{"compound": "CH3C(O)CHCCH2 adsorbed on Al/Cu-terminated η2-CuAl(001) (axes b < c < a)", "method": "rev-vdW-DF2", "shortest bond from adsorbate C to surface Al [Å]": 2.01, "shortest bond from adsorbate O to surface Al [Å]": 1.81, "longest C-C bond length within the adsorbate [Å]": 1.50, "C-O bond length within the adsorbate [Å]": 1.31}